Simulation summary

formula; space group; case; method; nearest-neighbour Au–S distance, charge state -2 [Å]; displacement of Au from the lattice site in charge state -2 [Å]
3R-MoS2; R3m; Au on Mo's site; r2SCAN+rVV10; 2.33; 0.61